Calculated properties

Within PBE+rVV10L, an atomically thin sheet of Ti2Cl3Br3 (biaxial strain ε_∥ = +1%) (remark: doubtful) is found to have a valence band maximum below the vacuum level of 5.1 eV.
An atomically thin sheet of Sb2S3 (uniaxially strained by -1.6% along a shortest lattice vector) was studied in SCAN, where its valence band maximum below the vacuum level equals 6.0 eV.
Within HSEsol, an atomically thin sheet of AuHO2 (remark: doubtful) is found to have a valence band maximum below the vacuum level of 7.6 eV.
Within DFT (PBE), an atomically thin sheet of Ge2SSe (biaxial strain ε_∥ = +1%) (remark: doubtful: it relaxed to a cell whose proportions differ from the given one's by over 8%) is found to have a valence band maximum below the vacuum level of 4.8 eV.
Within r2SCAN meta-GGA, an atomically thin sheet of P is found to have a valence band maximum below the vacuum level of 5.2 eV.
An atomically thin sheet of Cd2SSe was studied in DFT (PBE) (remark: doubtful), where its valence band maximum below the vacuum level equals 4.9 eV.
Within HSE06 hybrid DFT, a sheet of SnPb3S2Se2 (remark: doubtful) is found to have a valence band maximum below the vacuum level of 4.8 eV.
A sheet of Hf3S5Se (+1.5% biaxial strain in its plane) was studied in DFT (PBEsol), where its valence band maximum below the vacuum level equals 6.3 eV.
Within r²SCAN+D3(BJ), an atomically thin sheet of Mg2SnSe6O (remark: doubtful) is found to have a valence band maximum below the vacuum level of 6.4 eV.
Within DFT (PBE), an atomically thin sheet of Sb2Te3 (ΔL/L_0 = +4% along the in-plane direction orthogonal to a shortest lattice vector, other dimensions clamped) is found to have a valence band maximum below the vacuum level of 4.7 eV.
Within r²SCAN+D3(BJ), an atomically thin sheet of SnSiS2Se2 (biaxial strain ε_∥ = +1.5%) (remark: doubtful) is found to have a valence band maximum below the vacuum level of 6.5 eV.
An atomically thin sheet of MoS2 (biaxial strain ε_∥ = +1%) was studied in DFT (PBEsol), where its valence band maximum below the vacuum level equals 6.0 eV.
An atomically thin sheet of HfSeTe (biaxial strain ε_∥ = +1.2%) was studied in HSE03, where its valence band maximum below the vacuum level equals 5.1 eV.
Within DFT (PBE), a sheet of WSeS (+0.75% uniaxial strain along a shortest lattice vector) (remark: doubtful) is found to have a valence band maximum below the vacuum level of 5.2 eV.
Within DFT (PBEsol), a sheet of RuNiCl6 (-0.5% biaxial strain in its plane) is found to have a valence band maximum below the vacuum level of 6.3 eV.
Within HSE06@PBE, a sheet of Bi2S3 is found to have a valence band maximum below the vacuum level of 6.8 eV.